First-principles data

formula & system & functional & remark & thermochemical threshold energy at 0 K [eV] \\
\hline
the gas-phase dissociative electron attachment e⁻ + AlCl3(CO) → AlCl2(CO)⁻ (as loosely held pieces) + Cl & - & B2GP-PLYP-D3(BJ)//ωB97X-D3(BJ) & not checked against measurements & 3.05 \\
gas-phase dissociative electron attachment e⁻ + TiCp(NMe2)3 → Ti(NMe2)3⁻ + Cp & - & PBE0-D3(BJ)//ωB97X-D3(BJ) & not checked against measurements; a ground state's spin is unsure & 3.19 \\
gas-phase dissociative electron attachment e⁻ + HfCpF → HfCp⁻ + F & - & CCSD(T)//ωB97X-D3(BJ) & not checked against measurements; spin-contaminated & 6.40 \\
gas-phase dissociative ionization e⁻ + InMe2F → InMeF + CH3⁺ + 2 e⁻ & - & ωB97M-V//ωB97X-D3(BJ) & not checked against measurements & 12.43 \\
gas-phase DEA reaction HCS + e⁻ → CH + S⁻ & - & PBE0-D3(BJ)//ωB97X-D3(BJ) & not checked against measurements & 4.11 \\
ionizing electron–RuO2(OH) collision in the gas phase that yields the RuO2 cation, a neutral OH fragment and 2 free electrons & - & r2SCAN-D4//ωB97X-D3(BJ) & not checked against measurements & 13.33 \\
gas-phase ion-pair formation e⁻ + MeNH2 → NHMe⁺ (rearranged) + H⁻ + e⁻ & parent molecule: methylamine & ωB97M-V//ωB97X-D3(BJ) & not checked against measurements & 9.37 \\
the gas-phase dissociative ionization e⁻ + AlCl(NEt2) → Al(NEt2) + Cl⁺ + 2 e⁻ & - & B2GP-PLYP-D3(BJ)//ωB97X-D3(BJ) & not checked against measurements & 16.24 \\